First-principles data

When the point defect C_{i} in AlGaSb2 [P-4m2, tetragonal] (atomically ordered alloy, each species in equilibrium with its pure elemental phase) is calculated with r2SCAN+rVV10 with HSE06 band edges (remark: a lower state may be missing; not checked against measurements), the formation energy with the Fermi level at midgap is 3.99 eV and the preferred defect charge q with the electron chemical potential at mid-gap is 0.00 e. We ran HSE on the point defect Nb_{Li} in LiNbO3-type lithium tantalate (Δμ_i = 0 for all elements, relative to the elemental phases) (remark: a hybrid suits this metal reservoir poorly; not checked against measurements) and found that its formation energy with the Fermi level at midgap is -2.67 eV, its preferred defect charge q with the electron chemical potential at mid-gap is 4 e, its energy of formation for net charge +4 with the electron chemical potential at the VBM is -13.52 eV, its energy of formation for net charge +3 with the electron chemical potential at the VBM is -9.74 eV, its energy of formation for net charge +2 with the electron chemical potential at the VBM is -5.46 eV and its energy of formation for net charge +1 with the electron chemical potential at the VBM is -1.03 eV. When the point defect Si_{As} in Al8SbAs7 [F-43m, cubic] (ordered alloy, Wyckoff 4b, NN: 4 Al, d_avg = 2.48 Å, Δμ_i = 0 vs. pure elements) is calculated with rev-vdW-DF2 with HSE06 band edges (remark: not checked against measurements), the formation energy with the Fermi level at midgap is 1.68 eV and the preferred defect charge q with the electron chemical potential at mid-gap is -1 e. We ran rev-vdW-DF2 with HSE06 band edges on the point defect Ir_{Li} in ferroelectric lithium niobate (Δμ_i = 0 for all elements, relative to the elemental phases) (remark: not checked against measurements) and found that its formation energy with the Fermi level at midgap is 3.56 eV and its preferred defect charge q with the electron chemical potential at mid-gap is 2 e. When the point defect Re_{Ga} in AlGa3P4 [P-43m, cubic] (atomically ordered alloy, each species in equilibrium with its pure elemental phase) is calculated with rev-vdW-DF2 with HSE06 band edges (remark: not checked against measurements), the formation energy with the Fermi level at midgap is 2.76 eV and the preferred defect charge q with the electron chemical potential at mid-gap is 0.00 e. When the point defect Ag_{i} in YAG (YAG) (Δμ_i = 0 for all elements, relative to the elemental phases) is calculated with r2SCAN with HSE06 band edges (remark: a lower state may be missing; not checked against measurements), the formation energy with the Fermi level at midgap is 5.74 eV and the preferred defect charge q with the electron chemical potential at mid-gap is 1 e. We ran rev-vdW-DF2 with HSE06 band edges on the point defect Ir_{Ti} in PZT 50/50 [R3m, rhombohedral] (Δμ_i = 0 for all elements, relative to the elemental phases) (remark: not checked against measurements) and found that its formation energy with the Fermi level at midgap is 7.58 eV and its preferred defect charge q with the electron chemical potential at mid-gap is -1 e. We ran r2SCAN with HSE06 band edges on the point defect Ag_{Si} in zircon-type hafnium silicate (Δμ_i = 0 for all elements, relative to the elemental phases) (remark: not converged with the cell's size; not checked against measurements) and found that its formation energy with the Fermi level at midgap is 10.89 eV and its preferred defect charge q with the electron chemical potential at mid-gap is -2 e. When the point defect Se_{P} in cubic aluminum phosphide (Δμ_i = 0 for all elements, relative to the elemental phases) is calculated with rev-vdW-DF2 with HSE06 band edges (remark: not checked against measurements), the formation energy with the Fermi level at midgap is -0.33 eV and the preferred defect charge q with the electron chemical potential at mid-gap is 1 e. We ran HSE on the point defect Pd_{B} in boron nitride [F-43m, cubic] (Δμ_i = 0 for all elements, relative to the elemental phases) (remark: a hybrid suits this metal reservoir poorly; not checked against measurements) and found that its formation energy with the Fermi level at midgap is 11.82 eV, its preferred defect charge q with the electron chemical potential at mid-gap is 0.00 e, its energy of formation for net charge +2 with the electron chemical potential at the VBM is 10.25 eV, its energy of formation for net charge +1 with the electron chemical potential at the VBM is 10.56 eV, its energy of formation for net charge 0 with the electron chemical potential at the VBM is 11.82 eV and its energy of formation for net charge -1 with the electron chemical potential at the VBM is 15.07 eV. We ran rev-vdW-DF2 with HSE06 band edges on the point defect Ba_{Al} in luzonite-type AlGa3As4 (atomically ordered alloy, each species in equilibrium with its pure elemental phase) (remark: not converged with the cell's size; not checked against measurements) and found that its formation energy with the Fermi level at midgap is 1.92 eV and its preferred defect charge q with the electron chemical potential at mid-gap is -1 e. We ran rev-vdW-DF2 with HSE06 band edges on the point defect Bi_{Sb} in rhombohedral antimony telluride (Δμ_i = 0 for all elements, relative to the elemental phases) (remark: an unsure finite-size correction; not checked against measurements) and found that its formation energy with the Fermi level at midgap is -0.24 eV and its preferred defect charge q with the electron chemical potential at mid-gap is 0.00 e. We ran HSE on the point defect Pd_{Al} in Al2SbAs [P-4m2, tetragonal] (atomically ordered alloy, each species in equilibrium with its pure elemental phase) (remark: a hybrid suits this metal reservoir poorly; not checked against measurements) and found that its formation energy with the Fermi level at midgap is 1.56 eV, its preferred defect charge q with the electron chemical potential at mid-gap is 0.00 e, its energy of formation for net charge +1 with the electron chemical potential at the VBM is 1.30 eV, its energy of formation for net charge 0 with the electron chemical potential at the VBM is 1.56 eV, its energy of formation for net charge -1 with the electron chemical potential at the VBM is 2.29 eV and its energy of formation for net charge -2 with the electron chemical potential at the VBM is 3.59 eV. We ran rev-vdW-DF2 with HSE06 band edges on the point defect La_{Ge} in Ge4SeS3 [P-1, triclinic] (ordered alloy, Wyckoff site 2i with 3 S neighbors at an average distance of 2.44 Å, chemical potentials of the pure elements) (remark: not converged with the cell's size; not checked against measurements) and found that its formation energy with the Fermi level at midgap is -3.76 eV and its preferred defect charge q with the electron chemical potential at mid-gap is 1 e. When the point defect Er_{As} in monoclinic arsenic triselenide [P21/c, monoclinic] (occupying the 4e lattice site, which has 3 selenium nearest neighbours at 2.42 Å on average, with atoms exchanged with the pure elemental phases) is calculated with r2SCAN+rVV10 with HSE06 band edges (remark: a lower state may be missing; not converged with the cell's size; the guest's 4f shell is frozen; not checked against measurements), the formation energy with the Fermi level at midgap is -3.76 eV and the preferred defect charge q with the electron chemical potential at mid-gap is 0.00 e. We ran r2SCAN with HSE06 band edges on the point defect C_{O} in ZnMgO2 [Pmc21, orthorhombic] (ordered alloy, substitution at a 2a site surrounded by 2 magnesium and 2 zinc atoms on average 1.98 Å away, atoms exchanged with the pure elemental phases) (remark: not checked against measurements) and found that its formation energy with the Fermi level at midgap is 8.32 eV and its preferred defect charge q with the electron chemical potential at mid-gap is 0.00 e. When the point defect Co_{Ti} in rutile (titanium dioxide) (Δμ_i = 0 for all elements, relative to the elemental phases) is calculated with rev-vdW-DF2 with HSE06 band edges (remark: not checked against measurements), the formation energy with the Fermi level at midgap is 6.59 eV and the preferred defect charge q with the electron chemical potential at mid-gap is -1 e. When the point defect Cr_{i} in AlGa7As8 [F-43m, cubic] (atomically ordered alloy, each species in equilibrium with its pure elemental phase) is calculated with rev-vdW-DF2 with HSE06 band edges (remark: a lower state may be missing; not checked against measurements), the formation energy with the Fermi level at midgap is 2.36 eV and the preferred defect charge q with the electron chemical potential at mid-gap is 1 e. We ran HSE on the point defect W_{i} in cristobalite-like germanium diselenide [I-42d, tetragonal] (Δμ_i = 0 for all elements, relative to the elemental phases) (remark: a lower state may be missing; a hybrid suits this metal reservoir poorly; not checked against measurements) and found that its formation energy with the Fermi level at midgap is 2.97 eV, its preferred defect charge q with the electron chemical potential at mid-gap is 1 e, its energy of formation for net charge +3 with the electron chemical potential at the VBM is 0.05 eV, its energy of formation for net charge +2 with the electron chemical potential at the VBM is 0.58 eV, its energy of formation for net charge +1 with the electron chemical potential at the VBM is 1.74 eV and its energy of formation for net charge 0 with the electron chemical potential at the VBM is 3.23 eV. When the point defect Fe_{i} in rhombohedral bismuth selenide [R-3m, rhombohedral] (Δμ_i = 0 for all elements, relative to the elemental phases) is calculated with r2SCAN+rVV10 with HSE06 band edges (remark: a lower state may be missing; not checked against measurements), the formation energy with the Fermi level at midgap is 0.36 eV and the preferred defect charge q with the electron chemical potential at mid-gap is 3 e. When the point defect Pd_{Al} in Al3YN4 [Cm, monoclinic] (ordered-alloy cell, site 2a, N coordination number 4, mean distance to these N atoms 1.95 Å, with elemental reference states as the atomic chemical potentials) is calculated with rev-vdW-DF2 with HSE06 band edges (remark: not checked against measurements), the formation energy with the Fermi level at midgap is 5.74 eV and the preferred defect charge q with the electron chemical potential at mid-gap is 0.00 e. We ran HSE on the point defect Pt_{Be} in wurtzite beryllium oxide (Δμ_i = 0 for all elements, relative to the elemental phases) (remark: a hybrid suits this metal reservoir poorly; not checked against measurements) and found that its formation energy with the Fermi level at midgap is 10.50 eV, its preferred defect charge q with the electron chemical potential at mid-gap is -1 e, its energy of formation for net charge +2 with the electron chemical potential at the VBM is 5.59 eV, its energy of formation for net charge +1 with the electron chemical potential at the VBM is 7.31 eV, its energy of formation for net charge 0 with the electron chemical potential at the VBM is 10.67 eV and its energy of formation for net charge -1 with the electron chemical potential at the VBM is 15.28 eV. When the point defect As_{Mg} in ZnMgSe2 [P-4m2, tetragonal] (atomically ordered alloy, each species in equilibrium with its pure elemental phase) is calculated with HSE (remark: not checked against measurements), the formation energy with the Fermi level at midgap is 4.00 eV, the preferred defect charge q with the electron chemical potential at mid-gap is 1 e, the energy of formation for net charge +2 with the electron chemical potential at the VBM is 2.08 eV, the energy of formation for net charge +1 with the electron chemical potential at the VBM is 2.53 eV, the energy of formation for net charge 0 with the electron chemical potential at the VBM is 4.52 eV and the energy of formation for net charge -1 with the electron chemical potential at the VBM is 6.97 eV. When W on Sb's site in BiSbTe3 [P2/m] (an ordered alloy, with the pure elements as reservoirs) is calculated with HSE (remark: an unsure finite-size correction; a hybrid suits this metal reservoir poorly; not checked against measurements), the formation energy with the Fermi level at midgap is 1.34 eV, the preferred defect charge q with the electron chemical potential at mid-gap is 0.00 e, the energy of formation for net charge +1 with the electron chemical potential at the VBM is 1.32 eV and the energy of formation for net charge 0 with the electron chemical potential at the VBM is 1.34 eV.